Simulation summary

compound & space group & case & theory & remark & result \\
\hline
orthorhombic HfO2 (hafnium oxide) & Pca21 & substitutional As on the Hf site & r²SCAN with HSE06 band edges & this method missed its lab check & highest thermodynamically stable charge state 1 e; lowest stable defect charge state -1 e \\
lanthanum and niobium co-doped ZrO2, antipolar orthorhombic phase (Pbca), at 6.25% and 6.25% of cation sites, respectively & - & unstressed, disorder represented by a single Zr28La2Nb2O64 quasirandom cell & r²SCAN+rVV10 & - & effective coordination number of O 3.3; mean bond length of oxygen atoms 2.146 Å \\
dissociative attachment of a free electron to ReO2Cl (gas phase, products ReOCl⁻ and O) & - & - & r²SCAN-D4//ωB97X-D3(BJ) & not checked against measurements & thermochemical reaction threshold ΔE(0 K) 5.07 eV \\
β-gallium oxide & C2/m & substitutional N on the O site, O sublattice position coordinated by 3 Ga atoms, mean separation 1.91 Å, total spin magnetization 1 μB (charge state +4), 0 μB (charge state +3) & HISS & it has rearranged away from the named sites; the same atoms are lower as another defect; one charge is never the lowest (negative U); the spin is unsure; the host also self-traps holes; such values missed their lab check & Franck-Condon photoionization energy for hole release from charge +4 3.54 eV \\
zinc blende AlN with Mg on 16.7% of the cation sites and Zr on 16.7% of the cation sites & - & stress-free, one quasi-random Al32Mg8Zr8N48 cell & HSE06 on r²SCAN+rVV10 geometries & not checked against measurements & relative energy with respect to the wurtzite phase 67.8 meV per formula unit \\
hydrogenated amorphous silicon carbonitride (SiCN:H) with 21% H (modelled as Si46N32C26H28) & - & one H2 molecule, at one cell's bottleneck, in a ring of 6 Si, 4 C and 2 N atoms, centred 1.34 Å from the nearest atom of the undisturbed glass, closest contact H to H 1.66 Å, at the transition state & r²SCAN+rVV10 & the glass is a bond-switching model; for the intact gas, which may also react with the glass & harmonic vibrational frequency of the guest's highest mode with the glass atoms frozen 4310 1/cm; 2nd highest harmonic vibrational wavenumber of the guest in the rigid glass 1040 1/cm; harmonic vibrational frequency of the guest's 3rd highest mode with the glass atoms frozen 790 1/cm; 4th largest harmonic wavenumber of the guest species with the host immobilized 650 1/cm; 5th largest harmonic wavenumber of the guest species with the host immobilized 570 1/cm \\
Al(CH3)3 on Al-terminated gamma-TiAl(110) & - & - & rev-vdW-DF2 & some starts fell apart, so it may be short-lived & nearest-neighbor distance from adsorbate Al to surface Al 2.67 Å; shortest Al-Ti distance (adsorbate Al, surface Ti) 2.90 Å; shortest C-Al distance (adsorbate C, surface Al) 2.25 Å; largest Al-C bond length inside the adsorbate 2.18 Å \\
gaseous Nb(NH2)4⁻ & - & triplet, anion of: tetraamidoniobium & PBE0-D3(BJ)//ωB97X-D3(BJ) & a ground state's spin is unsure; the ion is at best metastable & S–T gap E_singlet − E_triplet (without ZPVE) 0.08 eV \\
NiSi2 (nickel disilicide) & - & A step (close-packed, with a square microfacet) on the (111) surface, C1 (fluorite) structure, non-reconstructed stepped (113) surface, whole Si-Ni-Si sandwich outermost, one-layer steps between 5.5 Å terraces, energetically second most favourable edge in PBEsol halfway between the chemical potential limits, edge coordination down to 5 at Si, surplus of 1 Si per step period over crystal and terraces & LDA on rescaled PBEsol geometries & the same calculation in r2SCAN+rVV10 missed its lab check & formation energy per step period at the center of the chemical potential range bounded by the pure elements 1038 meV; step energy per unit length at chemical potentials midway between the pure-element limits 273.8 meV/Å; step energy per repeat unit under Ni-rich conditions (Δμ_Ni = 0 relative to elemental Ni) 1384 meV; step energy per repeat unit under Si-rich conditions (Δμ_Si = 0 relative to elemental Si) 693 meV \\
gas-phase dissociation SnH2(NMe2)2 → SnH(NMe2)2 + H & - & - & ωB97M-V//ωB97X-D3(BJ) & not checked against measurements & ΔE_diss(0 K) 2.98 eV \\
silicon (111) surface with one CH3 bonded to every outermost atom & - & surface C atom (bonded to 3 H, and to B of the adsorbate; 2.7 Å above the adsorbate-free surface's top heavy atom) beside reacted BF3 (split into CH3BF2 (with CH3 from the slab, with no bond to the surface) and F (on Si)), adsorbed at a surface density of 0.87 × 10¹⁴ per cm² & HSE06 ΔSCF on r²SCAN+rVV10 geometries & its lab check passed, but had no case like this; other products may be lower & C 1s BE (vs. E_vac of the adsorbate-free surface, one-point calibration to experiment) 289.34 eV \\
gaseous OsOCl⁺ & - & triplet, cation of: chlorooxoosmium & PBE0-D3(BJ)//ωB97X-D3(BJ) & the singlet is spin-contaminated, so the true gap may differ much; a ground state's spin is unsure & S–T gap E_singlet − E_triplet (without ZPVE) 0.10 eV \\